[GGA-PBEsol] Ag₂BeSiTe₄ (I4̄): bulk modulus B = 54 GPa
[HISS] skutterudite Pt₄SrGe₁₂, silicon replacing germanium, 8.33% Si substitution: density of electronic states g(E) within roughly 0.4 eV on either side of the Fermi level = 0.367 states/eV per atom
[r²SCAN] KScSeTe (R3m), neutral Sc-on-K antisite, 28-atom cell: average outward displacement of the defect's nearest neighbors = -0.112 angstrom, maximum host-atom displacement Δr_max = 0.114 angstrom
[GGA-PBEsol] Zr₄HfC₄ (I4/m), neutral vacant zirconium site, supercell of 36 atoms: density of electronic states g(E) within roughly 0.4 eV on either side of the Fermi level = 0.328 states/eV per atom
[BLYP] SnHf₂Pb₃O₉ (P3m1), nitrogen replacing oxygen (site 2 of 3), substitution level 1/18: calculated largest E_g near the Fermi energy = 1.924 eV, calculated electronic gap between occupied and empty levels = 0.000 eV
[WC] ordered Mn₂IrRh₂PtAl₁.₅Ga₀.₅ (Fmm2) (remark: doubtful: it includes the strain energy of another functional's geometry): E_mix (ref. Mn₂IrRh₂PtAl₂ and Mn₂IrRh₂PtGa₂, both P4̄m2) = -0.643 meV atom⁻¹
[SevenNet-l3i5 (machine-learned potential)] Ni3Sn2 (R-3m), (10-11) surface, 13.2 Å film: γ_surf = 0.93 J/m2
[r²SCAN] Al₂NiNb(1 0 0) surface (I4̄m2), d_slab = 7.5 Å: density of electronic states g(E) within roughly 0.2 eV on either side of the Fermi level = 0.825 states/eV per atom
[PET-OMat-S (machine-learned potential)] CoNi2Pd4Sb (P4/mmm): V/N = 14.3 Å3/atom
[PET-OMat-S (machine-learned potential)] Ru₂PuSi₂ (I4/mmm), indium replacing silicon, substitution level 1/10: substitutional energy = 2.56 eV
[r²SCAN+SOC] ordered TaW₁.₅Mo₀.₅N₃ (P3m1), neutral tantalum antisite on the molybdenum site, supercell of 48 atoms: density of electronic states g(E) within roughly 0.4 eV on either side of the Fermi level = 0.533 states/eV per atom
[GGA-PBEsol] CdPdCa(0 1 0) surface (Pnma), d_slab = 8.6 Å: E_vac − E_F = 3.50 eV
[r²SCAN] AuO(0 0 1) surface (C2/c), d_slab = 7.7 Å: density of electronic states g(E) within roughly 0.2 eV on either side of the Fermi level = 0.738 states/eV per atom
[r²SCAN+rVV10] Sn₂AgZr (P4/mmm): density of electronic states g(E) within roughly 0.4 eV on either side of the Fermi level = 0.475 states/eV per atom
[TASK] ordered W₀.₅Mo₀.₅STe (Pm) (remark: doubtful): electron effective mass = 0.67 m_e
[r²SCAN] KHCl₂ (C2/m): V/N = 30.7 Å3/atom